compound, symmetry, system, functional, remark, result, experiment
AgAlSiSe4, "I-4, no. 82", -, r2SCAN+rVV10 and r2SCAN, -, effective e_33 along the optimum direction 0.19 C/m2; effective d_33 along the optimum direction 3.4 pC/N; largest piezoelectric shear constant d 6.7 pC/N; hydrostatic d coefficient magnitude 0.0 pC/N; effective g_33 along the optimum direction 44.6 mV m/N; largest squared electromechanical coupling coefficient for thickness vibration 0.6 %, -
Sc11Nb3O24, "P1, no. 1", -, DFT-r2SCAN, -, "maximum thickness-shear electromechanical coupling coefficient k² 1.9 %; maximum effective transverse piezoelectric coefficient e_31,f 0.88 C/m2; maximum energy harvesting figure of merit 2.8 GPa", -
I-Cu2WS4, "I-42m, no. 121", p-type carriers, r2SCAN + SOC, -, thermopower S with 1e+18 carriers/cm³ at room temperature 612 μV/K; thermopower S with 1e+19 carriers/cm³ at room temperature 416 μV/K; thermopower S with 1e+20 carriers/cm³ at room temperature 234 μV/K; thermopower S with 1e+21 carriers/cm³ at room temperature 90 μV/K, -
Na2MoO3(SeO3), P213, -, DFT-r2SCAN, signs depend on the cell's orientation, piezoelectric stress coefficient e14 0.32 C/m2, -
NaSr4Sb3O12, "P2_1/c, no. 14", 600 K, DFT-r2SCAN, -, "phonon thermal conductivity (κ_ph) 1.5 W/mK; phonon thermal conductivity of the isotopically pure crystal 1.5 W/mK; phonon thermal conductivity for a grain size of 100 nm 1.4 W/mK; phonon thermal diffusivity 0.50 mm²/s; ρc_v 2.91 MJ/(m³ K); anharmonic linewidth/frequency (heat-capacity-weighted, %) 7.0", -
Co2Al2Ge, "P-3m1, no. 164", -, DFT-r2SCAN, -, temperature coefficient of resistivity at room temperature 0.39 % per K; ρ(77 K) 1.2 μΩ·cm; 8 nm wire resistivity at room temperature along the best of three axes 19 μΩ·cm; current-weighted MFP at room temperature 10 nm; Drude momentum relaxation time at room temperature 18 fs; electronic thermal conductivity from the Wiedemann–Franz law at room temperature 64 W/mK, -
SrMgF4, "Cmc2_1, no. 36", -, DFT-r2SCAN, -, frequency of the most intense IR-active phonon 290 cm-1; integrated molar absorption coefficient of the strongest IR band 230 km/mol; sum of infrared (IR) band intensities 1426 km/mol; frequency of the highest polar LO mode 575 cm-1, -
BaZnBe2(BO3)2F2, P-3, -, DFT-r2SCAN, -, V/N 10.1 Å3/atom, -
La2Ag2O2TeSe, P4mm, at 300 K, DFT-r2SCAN, -, third-order force as a percentage of the second-order force for classical thermal displacements 18; four-phonon percentage of the total scattering rate of heat-carrying phonons 14; percentage contribution of tunneling to thermal conductivity 12, -
Sr2OsH6, "Fm-3m, no. 225", 300 K, DFT-r2SCAN, -, frequency at which the normalised accumulated lattice thermal conductivity reaches 50% 75 cm-1; frequency at which the normalised accumulated lattice thermal conductivity reaches 90% 126 cm-1, -
SbAs3Se6, "P2_1/m, no. 11", p-type carriers, HSE06 + SOC, -, thermopower S with 1e+18 carriers/cm³ at room temperature 542 μV/K; thermopower S with 1e+19 carriers/cm³ at room temperature 345 μV/K; thermopower S with 1e+20 carriers/cm³ at room temperature 160 μV/K; thermopower S with 1e+21 carriers/cm³ at room temperature 19 μV/K, -
CaSi7N10, "Pc, no. 7", -, DFT-r2SCAN, -, phonon frequency ω of the mode with the highest Raman intensity 161 cm-1; area % of the strongest Raman peak 15; scattering efficiency of the most intense Raman band 27 ×10⁻⁹ per cm per sr; total Raman scattering efficiency 190 ×10⁻⁹ per cm per sr; mean optical dielectric constant 3.87, -
Sr2YAlTe5, "Cmc2_1, no. 36", -, r2SCAN+rVV10 and r2SCAN, -, dimensionless Fröhlich coupling strength for electrons 1.47; binding energy of the electron polaron 26 meV; electron polaron mass 0.57 m₀; Fröhlich coupling constant α for holes 1.75; hole polaron binding energy 32 meV; hole polaron effective mass 0.93 m₀, -
MgSc2VO6, "P1, no. 1", -, r2SCAN+U and HSE06, signs depend on the cell's orientation, piezoelectric coefficient d31 1.1 pC/N; piezoelectric coefficient d32 0.2 pC/N; piezoelectric coefficient d33 5.6 pC/N; piezoelectric coefficient d34 -2.3 pC/N; piezoelectric coefficient d35 -4.4 pC/N; piezoelectric coefficient d36 -3.7 pC/N, -
BaAgF5, P-1, electrons, HSE06 + SOC, "The electrons are so heavy that they may hop rather than move in bands, which the calculation assumes", thermopower S with 1e+18 carriers/cm³ at room temperature -784 μV/K; thermopower S with 1e+19 carriers/cm³ at room temperature -586 μV/K; thermopower S with 1e+20 carriers/cm³ at room temperature -387 μV/K; thermopower S with 1e+21 carriers/cm³ at room temperature -187 μV/K, -
PS2, "C2, no. 5", -, r2SCAN+rVV10, -, average on-site harmonic force constant for phosphorus 199 N/m; average on-site harmonic force constant for sulfur 152 N/m, -
SrTa4O11, "P6_322, no. 182", inner-shell 4f7/2 electrons of Ta atoms, DFT-HSE06, -, binding energy relative to the valence band maximum 22.70 eV, -
Sr4SbAsO, "I4mm, no. 107", p-type carriers, r2SCAN + SOC, -, thermopower S with 1e+18 carriers/cm³ at room temperature 475 μV/K; thermopower S with 1e+19 carriers/cm³ at room temperature 279 μV/K; thermopower S with 1e+20 carriers/cm³ at room temperature 106 μV/K; thermopower S with 1e+21 carriers/cm³ at room temperature 32 μV/K, -
In3PS3, Pmn21, at 300 K, r2SCAN+rVV10, -, median speed of heat-carrying phonons along the highest-κ direction 1.5 km/s; median heat-carrier lifetime in the most thermally conductive direction 16 ps, -
BiInF6, "R-3, no. 148", -, DFT-r2SCAN, without LO-TO splitting, top zone-centre optical mode 553 cm-1, -
TiGeTe6, "C2/m, no. 12", -, r2SCAN + SOC, "The undoped crystal's own electrons and holes change the coefficient by 10 μV/K or more up to 10¹⁹ per cm³ at 600 K and up to 10²⁰ at 900 K, and the second set's often at heavier doping and lower temperature too. Those values, of which some even have their sign reversed, hang on the gap, and on giving electrons and holes the same relaxation time. r2SCAN usually makes a gap too narrow. HSE06 gives these bands a gap of 0.48 eV", undoped electrical conductivity over relaxation time at room temperature 0.0065 ×10¹⁸ per Ω m s; undoped electrical conductivity over relaxation time at 600 K 0.45 ×10¹⁸ per Ω m s; undoped electrical conductivity over relaxation time at 900 K 2.1 ×10¹⁸ per Ω m s, -
Y3Ag4AsS8, "R-3m, no. 166", -, DFT-r2SCAN, has imaginary modes, maximum imaginary frequency in the phonon spectrum (given as negative) -156 cm-1; ω_max 305 cm-1, -
Cu4HfTe4, "I-42m, no. 121", p-type carriers, HSE06 + SOC, -, thermopower S with 1e+18 carriers/cm³ at 900 K 731 μV/K; thermopower S with 1e+19 carriers/cm³ at 900 K 533 μV/K; thermopower S with 1e+20 carriers/cm³ at 900 K 340 μV/K; thermopower S with 1e+21 carriers/cm³ at 900 K 164 μV/K, -
Co5AlO8, "R-3m, no. 166", 300 K, r2SCAN+U, -, third-order force as a percentage of the second-order force for classical thermal displacements 13; four-phonon percentage of the total scattering rate of heat-carrying phonons 3; percentage contribution of tunneling to thermal conductivity 1, -
Ga4SnO7, "Pmn2_1, no. 31", 300 K, DFT-r2SCAN, -, lattice thermal conductivity κ_L of an individual 100 nm crystallite along the a axis 2.1 W/mK; intragrain lattice thermal conductivity along b for a grain size of 100 nm 2.6 W/mK; grain-interior phonon thermal conductivity parallel to c at 100 nm grain size 2.7 W/mK, -
Ba3B6O11(OH)2, "Pc, no. 7", 600 K, DFT-r2SCAN, -, frequency at which the normalised accumulated lattice thermal conductivity reaches 50% 75 cm-1; frequency at which the normalised accumulated lattice thermal conductivity reaches 90% 655 cm-1, -
Ca3Ga2N4, "C2/c, no. 15", p-type carriers, r2SCAN + SOC, -, maximum power factor per unit relaxation time (PF/τ) for Seebeck magnitudes ≥ 100 μV/K at room temperature 4.5 ×10¹⁰ W/(m K² s), -
fluorite-type SrCl2, "Fm-3m, no. 225", -, r2SCAN and r2SCAN+rVV10, -, ε_s 7.0, static permittivity 9.19 (298 K)
BaCr2S4, Pmmn, -, DFT-r2SCAN, -, distance to the convex hull 0.0 meV/atom; cohesive energy (E_coh) 4.45 eV per atom; mass per unit volume 3.85 g/cm3, -
LaMg2VN4, "Pmn2_1, no. 31", -, DFT-r2SCAN, -, frequency of the highest polar LO mode 849 cm-1, -
P2TeS6, "R3, no. 146", -, r2SCAN and r2SCAN+rVV10, -, ε_s 23.1, -
MnTi2O5, Cmcm, -, r2SCAN+U, -, average on-site harmonic force constant for manganese 162 N/m; average on-site harmonic force constant for titanium 352 N/m; average on-site harmonic force constant for oxygen 207 N/m, -